Simulation summary

Compound & Space group & Theory & Remark & Formation energy [eV/atom] \\
\hline
W10GeSi5 & Fmm2, orthorhombic & DFT (PBEsol) & - & -0.2 \\
PbCoTh & P-62m, hexagonal & AM05 & doubtful: it includes the strain energy of another functional's geometry & -0.3 \\
L12 Fe3Pd & - & MACE-MPA-0 (machine-learned potential) & - & 0.1 \\
ScGa4Al3N8 & Pm & PET-OMAD-S+D3(BJ) (machine-learned potential) & - & -1.1 \\